Simulation summary

Q: What does r2SCAN+rVV10 give for C14H11N5 [P-1]?
A: The mean Bader charge on carbon atoms is 0.40 e, the mean Bader charge on hydrogen atoms is 0.08 e and the mean Bader charge on nitrogen atoms is -1.29 e.

Task: estimate the r2SCAN+rVV10 result for fcc Kr.
Answer: mean Bader charge on krypton atoms 0.00 e